Task: estimate the DFT-LDA result for GaSiO3 (space group P-31m).
Answer: electron band mass 0.37 m0

Task: estimate the HSE06+D3(BJ) result for monoclinic ordered WS1.4Se0.6 (space group Cm).
Answer: electron band mass 0.53 m0

Q: What does HSE06 hybrid DFT give for orthorhombic ordered In0.75Ga0.25P0.5Sb0.5 (space group Amm2) (remark: doubtful: the gap is so narrow that the bands may be inverted)?
A: The electron band mass is 0.04 m0.

Task: estimate the DFT-LDA result for Be2Zn2CdSSe4 (space group Imm2).
Answer: electron band mass 0.15 m0

Q: What does HSE06 hybrid DFT give for BaPdTe (space group I41md)?
A: The electron band mass is 0.19 m0.

Task: estimate the GGA-PBEsol result for triclinic CuAg3Hg2Si2S8 (space group P1).
Answer: electron band mass 0.14 m0

Q: What does GGA-PBEsol give for RbPbTlBr6 (space group P312)?
A: The electron band mass is 0.96 m0.

Q: What does GGA-PBEsol give for orthorhombic ordered Ba0.25Sr0.75O2 (space group Pmm2)?
A: The electron band mass is 1.84 m0.

Task: estimate the rev-vdW-DF2 result for monoclinic CuSbSeTe (space group C2/m) (remark: doubtful: the gap is so narrow that the bands may be inverted).
Answer: electron band mass 0.10 m0

Task: estimate the r2SCAN+D3(BJ) result for a freestanding sheet of monoclinic InGaSe3 (space group C2/m) (1 monolayer) (remark: doubtful).
Answer: electron band mass 0.28 m0

Q: What does TASK give for hexagonal PbO (space group P63mc)?
A: The electron band mass is 0.54 m0.

Task: estimate the AK13 result for triclinic Ru4Sb3AsS4 (space group P1) (remark: doubtful).
Answer: electron band mass 1.03 m0